DFT results

alpha-Al2O3 in R-3c, Hf on Al's site next to Si on Al's site, charge -1, spin 1/2, about C3 symmetry, nucleus: O with 4 Al at 1.86 to 1.98 Å, 3.0 Å from the atom with the most spin, mean of 3 alike by DFT-HSE06 (remark: this charge is never the stable one) -> ¹⁷O isotropic hyperfine coupling constant -33.8 MHz, ¹⁷O anisotropic HFCC A_aniso (A∥ = A_iso + 2A_aniso) -3.46 MHz, e²qQ/h for ¹⁷O 2.35 MHz, EFG asymmetry parameter η 0.42, spin density integrated over the atom's Voronoi cell 0.042 electrons, integrated s spin density inside the atomic PAW sphere 0.004 electrons
fcc Cu Σ19(331)[11̄0] STGB containing a solute Mg atom, one solute atom per 1.11 nm² by DFT-r2SCAN (remark: not checked against measurements) -> ΔE_seg,FS from substitutional bulk Cu, minimum-energy site on either fracture surface, negative if bound -0.77 eV